compound & space group & system & method & remark & result \\
\hline
monoclinic CaWO₄ & No. 15 & neutral Wᵢ, cell size N_atoms = 24 & GW (G0W0 from r2SCAN) & doubtful & computed largest energy gap near the Fermi level 2.497 eV \\
Ga5AlAs2Sb4 & Pm & - & r2SCAN+D3(BJ) & - & computed largest energy gap near the Fermi level 0.297 eV; computed energy gap between occupied and unoccupied states 0.297 eV \\
tetragonal NaAgIn₂Te₄ & No. 82 & K(Na), 1/4 substitution & DD-PBE0 & - & computed largest energy gap near the Fermi level 1.305 eV; computed energy gap between occupied and unoccupied states 1.305 eV \\
Cu2ZnSnS4 & I-4 & As substituting for Zn, 1 in 4 & r2SCAN+rVV10 & - & computed largest energy gap near the Fermi level 0.534 eV; computed energy gap between occupied and unoccupied states 0.000 eV \\
SnTaNbO6 & Cm & neutral O vacancy (site 6 of 6), 27-atom cell & r2SCAN50 & - & computed largest energy gap near the Fermi level 4.276 eV; computed energy gap between occupied and unoccupied states 4.276 eV \\
orthorhombic Ge₁₅Si & No. 42 & - & HSE06 & - & computed largest energy gap near the Fermi level 0.819 eV; computed energy gap between occupied and unoccupied states 0.819 eV \\
orthorhombic RbPO₂H₂ & No. 62 & - & r2SCANh & - & computed largest energy gap near the Fermi level 6.615 eV; computed energy gap between occupied and unoccupied states 6.615 eV \\
TiVO3 & R3c & Mg substituting for V, 1 in 8 & TASK & - & computed largest energy gap near the Fermi level 0.651 eV; computed energy gap between occupied and unoccupied states 0.651 eV \\